{"formula": "Mo3W", "sg": "#12", "xc": "rev-vdW-DF2", "density of states within about 0.2 eV of the Fermi energy [states/eV per atom]": 0.562}
{"formula": "Co", "case": "(0001) film, about 14 Å thick, with Fe for the outermost Co", "xc": "PBE", "density of states within about 0.2 eV of the Fermi energy [states/eV per atom]": 1.207, "spin polarization near EF [%]": -68.27, "highest spin magnetic moment among all atomic sites [μB]": 2.578}
{"formula": "1T-S2Ta", "case": "two-dimensional (2D) nanosheet, 3-layer", "xc": "LDA", "density of states within about 0.2 eV of the Fermi energy [states/eV per atom]": 0.492}
{"formula": "HfSi6Ta2", "sg": "#21", "case": "(001) face, 13.3-Å-thick slab", "xc": "PBE", "density of states within about 0.2 eV of the Fermi energy [states/eV per atom]": 0.447}
{"formula": "AgCuO4", "sg": "#74", "case": "(110) face, 6.1-Å-thick slab", "xc": "PBEsol", "density of states within about 0.2 eV of the Fermi energy [states/eV per atom]": 0.827}
{"formula": "AlGeMn", "case": "(001)-oriented slab, ~12 Å thick", "xc": "PBE", "density of states within about 0.2 eV of the Fermi energy [states/eV per atom]": 0.486, "spin polarization near EF [%]": 7.17, "highest spin magnetic moment among all atomic sites [μB]": 2.045}
{"formula": "PdPtTe2", "sg": "#11", "xc": "rev-vdW-DF2", "density of states within about 0.2 eV of the Fermi energy [states/eV per atom]": 0.571}
{"formula": "CdO", "sg": "Fm-3m", "case": "(001) surface, 7.2 Å film", "xc": "PBEsol", "density of states within about 0.2 eV of the Fermi energy [states/eV per atom]": 0.078}
{"formula": "PtS2Te2Zr", "sg": "#6", "xc": "r2SCAN", "density of states within about 0.2 eV of the Fermi energy [states/eV per atom]": 0.132}
{"formula": "CoO2Pd delafossite", "case": "(11-20) face, 4.3-Å-thick slab", "xc": "PBEsol", "density of states within about 0.2 eV of the Fermi energy [states/eV per atom]": 0.974}
{"formula": "Co2NiSi6", "sg": "#164", "xc": "PBE", "density of states within about 0.2 eV of the Fermi energy [states/eV per atom]": 0.234}
{"formula": "AlNi", "case": "(110)-oriented slab, t ≈ 12 Å, outermost Al atoms replaced with Si", "xc": "PBE", "density of states within about 0.2 eV of the Fermi energy [states/eV per atom]": 0.410}
{"formula": "fluorite-type CoSi2", "sg": "Fm-3m", "xc": "PBEsol", "density of states within about 0.2 eV of the Fermi energy [states/eV per atom]": 0.339, "mean carrier speed at the Fermi energy [10⁵ m/s]": 7.552}
{"formula": "Al4Mg", "sg": "#2", "case": "(010) face, 18.8-Å-thick slab", "xc": "PBE", "density of states within about 0.2 eV of the Fermi energy [states/eV per atom]": 0.405}
{"formula": "rock-salt InSe", "sg": "Fm-3m", "xc": "WC", "density of states within about 0.2 eV of the Fermi energy [states/eV per atom]": 0.513, "mean carrier speed at the Fermi energy [10⁵ m/s]": 8.254}
{"formula": "As2BeGe", "sg": "#160", "xc": "rev-vdW-DF2", "density of states within about 0.2 eV of the Fermi energy [states/eV per atom]": 0.053}
{"formula": "Ti3AgS3", "sg": "P63/mmc", "case": "(0001) surface, 11.2 Å film", "xc": "PBEsol", "density of states within about 0.2 eV of the Fermi energy [states/eV per atom]": 0.972}
{"formula": "nickeline (AsNi)", "sg": "#194", "xc": "r2SCAN", "density of states within about 0.2 eV of the Fermi energy [states/eV per atom]": 0.476, "mean carrier speed at the Fermi energy [10⁵ m/s]": 6.529}
{"formula": "VIr3", "sg": "Pm-3m", "case": "(111) surface, 11.0 Å film", "xc": "rev-vdW-DF2", "density of states within about 0.2 eV of the Fermi energy [states/eV per atom]": 0.845}
{"formula": "Ag", "sg": "R-3m", "case": "(0001) surface, 4.9 Å film", "xc": "r2SCAN", "remark": "doubtful", "density of states within about 0.2 eV of the Fermi energy [states/eV per atom]": 0.289}
{"formula": "Ge2PtZr", "sg": "#31", "case": "(100) face, 4.1-Å-thick slab", "xc": "LDA", "density of states within about 0.2 eV of the Fermi energy [states/eV per atom]": 0.522}
{"formula": "MoSi4W", "case": "(010)-oriented slab, ~8 Å slab cut parallel to {001} of the tetragonal parent structure, with Ge occupying the outermost Si sites", "xc": "RPBE", "remark": "doubtful", "density of states within about 0.2 eV of the Fermi energy [states/eV per atom]": 0.531}
{"formula": "AlFe", "case": "(110)-oriented slab, t ≈ 8 Å, outermost Al atoms replaced with Rh", "xc": "PBE", "density of states within about 0.2 eV of the Fermi energy [states/eV per atom]": 1.067, "spin polarization near EF [%]": -46.81, "highest spin magnetic moment among all atomic sites [μB]": 2.963}
{"formula": "K", "sg": "Im-3m", "case": "(111) surface, 12.0 Å film", "xc": "PBEsol", "remark": "doubtful", "density of states within about 0.2 eV of the Fermi energy [states/eV per atom]": 0.879}